DFT results

Task: estimate the LDA result for the (001) surface of FeB-type TiSi (space group Pnma) (7.4 Å film).
Answer: surface energy 2.9 J/m2

Task: estimate the PBEsol result for Si6 V1 W2 (010) (space group #12) (slab thickness = 9.0 Å).
Answer: surface energy 2.5 J/m2

Task: estimate the PET-OMat-S (machine-learned potential) result for Ru2 S1 Sb2 Te1 (001) (space group #4) (slab thickness = 18.0 Å).
Answer: surface energy 1.4 J/m2

Q: What does PBE give for Ge1 Ni1 Pt1 Si1 (100) (space group #31) (slab thickness = 7.1 Å) (remark: doubtful: it includes the strain energy of another functional's geometry)?
A: The surface energy is 1.4 J/m2.

Q: What does rVV10 give for the (110) surface of L10 CoPt (space group P4/mmm) (7.6 Å film) (remark: doubtful: it includes the strain energy of another functional's geometry)?
A: The surface energy is 2.3 J/m2.

Task: estimate the PBE result for Ge1 N1 Na1 O1 (100) (space group #29) (slab thickness = 8.4 Å) (remark: doubtful: it includes the strain energy of another functional's geometry).
Answer: surface energy 1.0 J/m2

Q: What does r2SCAN give for Mo1 N1 W1 (110) (space group #10) (slab thickness = 4.9 Å)?
A: The surface energy is 1.8 J/m2.

Task: estimate the MACE-MPA-0 (machine-learned potential) result for the (010) facet of vanadium-gallium (V$_{3}$Ga) (space group #65) (slab thickness = 8.3 Å).
Answer: surface energy 1.8 J/m2

Q: What does EAM (force field) give for the (110) surface of Ru (space group Fm-3m) (6.7 Å film)?
A: The surface energy is 2.9 J/m2.

Q: What does MACE-MPA-0 (machine-learned potential) give for Co1 Ni2 Si6 (100) (space group #71) (slab thickness = 3.8 Å)?
A: The surface energy is 1.4 J/m2.

Q: What does PET-MAD-S 1.6 (machine-learned potential) give for C2 Nb1 Ti1 (11$\bar{2}$0) (space group #166) (slab thickness = 9.3 Å)?
A: The surface energy is 3.7 J/m2.

Task: estimate the PBE result for alpha-quartz silicon dioxide (0001) (space group #152) (slab thickness = 9.1 Å) (remark: doubtful: it includes the strain energy of another functional's geometry).
Answer: surface energy 2.2 J/m2
Experiment gives SiO2 (quartz, P3121) a mean surface energy of 0.78 J/m² (powder).

Q: What does SevenNet-l3i5 (machine-learned potential) give for rock-salt zinc(II) oxide (110) (slab thickness = 7.7 Å)?
A: The surface energy is 1.4 J/m2.

Task: estimate the PW91 result for the (10-11) surface of SrAl2Si2 (space group P-3m1) (13.0 Å film) (remark: doubtful: it includes the strain energy of another functional's geometry).
Answer: surface energy 0.6 J/m2

Task: estimate the PBEsol result for Ir4 Pt1 (110) (space group #87) (slab thickness = 8.6 Å).
Answer: surface energy 3.4 J/m2

Q: What does PW91 give for Ge1 Si1 W1 (110) (space group #107) (slab thickness = 9.2 Å) (remark: doubtful: it includes the strain energy of another functional's geometry)?
A: The surface energy is 1.9 J/m2.

Task: estimate the PBEsol result for Cu3Au-type Ag$_{3}$Au (111) (slab thickness = 4.7 Å).
Answer: surface energy 1.0 J/m2

Q: What does PBEsol give for WC-type molybdenum monophosphide (11$\bar{2}$0) (slab thickness = 9.6 Å)?
A: The surface energy is 2.7 J/m2.

Q: What does PET-OMat-S (machine-learned potential) give for ordered In$_{0.4}$Ga$_{0.6}$As (100) (space group #5) (slab thickness = 18.5 Å)?
A: The surface energy is 0.7 J/m2.

Task: estimate the PBE result for the (001) surface of α-MoSi2 (space group I4/mmm) (11.7 Å film) (remark: doubtful: it includes the strain energy of another functional's geometry).
Answer: surface energy 2.3 J/m2

Task: estimate the PBE+D3 result for the (100) surface of AgCuAs2S2 (space group Pmn21) (3.9 Å film) (remark: doubtful: it includes the strain energy of another functional's geometry).
Answer: surface energy 0.5 J/m2

Task: estimate the r2SCAN result for the (010) surface of TaNbP2 (space group Pc) (14.1 Å film) (remark: doubtful: it includes the strain energy of another functional's geometry).
Answer: surface energy 2.4 J/m2

Task: estimate the SevenNet-l3i5+D3(BJ) (machine-learned potential) result for the (010) surface of M-YTaO4 (space group C2/c) (11.1 Å film).
Answer: surface energy 1.6 J/m2

Task: estimate the PBEsol result for Ag1 Al3 (001) (space group #12) (slab thickness = 14.4 Å).
Answer: surface energy 1.0 J/m2

Q: What does MACE-MPA-0 (machine-learned potential) give for Co2 Cu1 (001) (space group #10) (slab thickness = 6.1 Å)?
A: The surface energy is 1.6 J/m2.

Q: What does WC give for ordered Sn$_{0.5}$Ge$_{0.5}$S (010) (space group #8) (slab thickness = 5.8 Å) (remark: doubtful: it includes the strain energy of another functional's geometry)?
A: The surface energy is 0.5 J/m2.

Q: What does WC give for L10 titanium monoaluminide (101) (slab thickness = 13.9 Å) (remark: doubtful: it includes the strain energy of another functional's geometry)?
A: The surface energy is 1.9 J/m2.

Q: What does PET-OMat-S (machine-learned potential) give for Ni1 Pt1 Si2 (100) (space group #31) (slab thickness = 5.2 Å)?
A: The surface energy is 1.5 J/m2.

Task: estimate the MACE-MPA-0+D3(BJ) (machine-learned potential) result for the (101) surface of rutile GeO2 (space group P42/mnm) (9.7 Å film).
Answer: surface energy 1.8 J/m2

Task: estimate the PBE result for the (010) facet of molybdenum diphosphide (MoP$_{2}$) (space group #36) (slab thickness = 5.6 Å) (remark: doubtful: it includes the strain energy of another functional's geometry).
Answer: surface energy 1.3 J/m2

Q: What does SevenNet-0 (machine-learned potential) give for La1 O6 Y3 (11$\bar{2}$0) (space group #156) (slab thickness = 5.6 Å)?
A: The surface energy is 1.2 J/m2.

Q: What does PBE give for Nb2 W1 (001) (space group #69) (slab thickness = 13.7 Å) (remark: doubtful: it includes the strain energy of another functional's geometry)?
A: The surface energy is 2.1 J/m2.